Formula & Space group & Theory & Result \\
\hline
LiCa$_2$ReN$_4$ & P2$_1$/m & r2SCAN & modulus of elasticity in shear 34.6 GPa; Young's modulus E 92.7 GPa; Poisson's ratio 0.34; ρ 5.16 g cm⁻³; bulk modulus (K) 95.0 GPa; universal anisotropy 11 \\
FeZn$_3$ & P4/mmm & r2SCAN & V/N 13.3 Å³/atom \\
CsScV$_2$S$_7$ & C2 & r²SCAN+rVV10 & electron effective mass 2.80 m_0 \\
Zn$_2$NpO$_2$(PO$_4$)$_2$ & C2/m & r2SCAN & net magnetic moment μ 0.07 μB/atom \\
LaAsO3 & R3m & r2SCAN & compression modulus 49 GPa \\
TaVSi & P4/nmm & r2SCAN & plasma frequency ω$_p$ 4.18 eV; rms electron group velocity at E$_F$ 4.48 ×10⁵ m/s; interconnect figure of merit ρλ 13.3 ×10⁻¹⁶ Ω m²; plasma frequency along the direction where it is lowest 4.05 eV; largest principal value of ω$_p$ 4.44 eV; ρ$_{0λ}$ along the best axis 12.0 ×10⁻¹⁶ Ω m² \\
WNi$_{12}$Ga$_3$ & P4/mmm & r2SCAN & DOS(E$_F$) (with SOC) 0.36 per eV per atom \\
Cs$_2$K$_3$AuP$_2$ & P6$_3$/mmc & r²SCAN+rVV10 & hole effective mass in the ab plane 2.2 m_0; m$_h$* (∥ c) 0.80 m_0 \\
SrInAs & Pnma & r²SCAN+rVV10 & DOS at the Fermi level 0.14 per eV per atom \\
PbTmInCl$_6$ & P$\bar{3}$1c & r²SCAN+rVV10 & energy separation ΔE to the next valence band 0.00 eV \\
Zn(NO3)2 & Pa-3 & r2SCAN & V/N 11.6 Å³/atom \\
Sc$_2$Zn$_{16}$In & R3m & r2SCAN & Sc 3d PDOS at E$_F$ (states/eV/Sc atom) 0.69; Zn 3d PDOS at E$_F$ (states/eV/Zn atom) 0.005; In 5s PDOS at E$_F$ (states/eV/In atom) 0.025; In 5p PDOS at E$_F$ (states/eV/In atom) 0.20 \\
GdNiAl & P$\bar{6}$2m & r2SCAN & ⟨V$_{Bader}$⟩(Gd) 17.8 Å^3; ⟨V$_{Bader}$⟩(Ni) 22.6 Å^3; ⟨V$_{Bader}$⟩(Al) 14.5 Å^3 \\
orthorhombic CdSnO$_3$ & - & r²SCAN shifted to the HSE06 gap & calculated absorption edge offset above E$_g$ 0.71 eV; threshold energy for direct absorption of 10 per micrometer 3.95 eV; absorption coefficient at 589 nm from direct transitions 0.00 per μm; ideal PCE at 0.5 μm absorber thickness (direct transitions only) 2.5 % \\
Na$_2$Ca$_2$Ta$_3$O$_{10}$ & I4/mmm & r2SCAN & occupation n_5d per Ta atom 2.6; centre of gravity of the occupied Ta 5d states with respect to the Fermi energy -7.54 eV; occupation n_2p per O atom 5.0; centre of gravity of the occupied O 2p states with respect to the Fermi energy -6.49 eV \\
YCuPO & P4/nmm & r2SCAN & imaginary part of the interband dielectric function at 0.5 eV 16; imaginary part of the interband dielectric function at 0.75 eV 14; imaginary part of the interband dielectric function at 1 eV 3.0; imaginary part of the interband dielectric function at 1.25 eV 0.47; imaginary part of the interband dielectric function at 1.5 eV 0.44; imaginary part of the interband dielectric function at 2 eV 3.1 \\